Simulation summary

Task: estimate the HSE12s result for the Rb2LaOsO6(1 1 0) surface (Fm-3m) (12.1-Å-thick slab).
Answer: work function 3.86 eV

Task: estimate the DFT-r2SCAN result for the ScHf2Rh4Zn(10-10) surface (R-3m) (5.2-Å-thick slab).
Answer: work function 3.80 eV

Q: What does DFT (LDA) give for the Au2Bi3(0001) surface (P63/mmc) (20.0-Å-thick slab)?
A: The work function is 4.25 eV.

Task: estimate the DFT-r2SCAN result for the Sc3Pt4In(10-10) surface (R-3m) (6.6-Å-thick slab).
Answer: work function 3.64 eV

Q: What does DFT-PBEsol give for the Sb4SeTe5(1 0 0) surface (Imm2) (8.7-Å-thick slab)?
A: The work function is 4.23 eV.

Q: What does MS-B86bl give for the (110) surface of pyrite-type GeN2 (Pa-3) (8.3 Å film) (remark: doubtful: the cell isn't fully relaxed)?
A: The work function is 4.81 eV.

Q: What does DFT (LDA) give for a neutral vacancy on the Sb sublattice (V_Sb) (site 3 of 3) in a sheet of BiSb3SeTe5 (calculated in a cell of 20 atoms) (remark: doubtful)?
A: The work function is 4.56 eV.

Task: estimate the DFT-r2SCAN result for Ga substituting for Si in a sheet of SiS2 (4.17% Ga).
Answer: work function 6.64 eV

Q: What does SOGGA give for the V9W(0 1 0) surface (P21/m) (6.3-Å-thick slab)?
A: The work function is 4.86 eV.

Q: What does DFT-PBEsol give for the La2ZnSi(0 1 0) surface (P21/m) (8.2-Å-thick slab)?
A: The work function is 2.74 eV.

Task: estimate the DFT-r2SCAN result for the Co5CuGa4(1 1 0) surface (P4/mmm) (8.0-Å-thick slab) (remark: doubtful).
Answer: work function 4.51 eV

Q: What does DFT-HSE06 give for the FeCoPt2(1 0 0) surface (I4/mmm) (5.7-Å-thick slab)?
A: The work function is 4.85 eV.

Task: estimate the PBEsol+D3 result for the HgSe(0 0 1) surface (Pmmn) (12.8-Å-thick slab).
Answer: work function 4.64 eV

Task: estimate the DFT-r2SCAN result for the BaPdAg2(11-20) surface (R-3m) (4.6-Å-thick slab).
Answer: work function 2.62 eV

Task: estimate the MVS result for the KPbBi(10-10) surface (P63mc) (16.1-Å-thick slab).
Answer: work function 3.46 eV

Q: What does BLYP give for the (110) surface of V3Mn (Fm-3m) (8.2 Å film)?
A: The work function is 3.80 eV.